Computed values

Experiment gives BiAlO3 (rhombohedral, R3c) a static permittivity of 94.2 (ceramic, 298 K). orthorhombic BiAlO3 (space group Pcca) was studied in r²SCAN, where its ε(0) equals 25.4. Within r2SCAN+U and HSE06, V2O2F3 (space group P-1) is found to have an ε(0) of 13.4. monoclinic Ba2Bi2O5 (space group P21/c) was studied in r²SCAN, where its ε(0) equals 36.8. Within r2SCAN+U and HSE06, orthorhombic LaNiB3O7 (space group Cmme) is found to have an ε(0) of 11.8. In experiments on ZrSiO4 (I41/amd), the static permittivity is 12 (zircon, ceramic, approximate value). ZrSiO4 (space group I41/amd) was studied in r²SCAN, where its ε(0) equals 12.4. Within r²SCAN, tetragonal lanthanum oxyselenide (La2O2Se) (space group I4/mmm) is found to have an ε(0) of 25.0. Within r²SCAN, PbFCl-type calcium hydride chloride is found to have an ε(0) of 9.8. orthorhombic Eu3GaO6 (space group Cmc21) was studied in r2SCAN and HSE06, where its ε(0) equals 13.7. Within r2SCAN and r2SCAN+rVV10, orthorhombic cuprous aluminum tetrachloride (CuAlCl4) (space group Pna21) is found to have an ε(0) of 4.4. Within r²SCAN, LiLaP4O12 (space group C2/c) is found to have an ε(0) of 6.3. tetragonal Mg3AsN (space group P4/mbm) was studied in r²SCAN, where its ε(0) equals 29.2. Measurements on BaSO4 (barite, Pnma) find a static permittivity of 7.7 (single crystal, principal axis 3). BaSO4 (space group Cmcm) was studied in r²SCAN, where its ε(0) equals 6.7.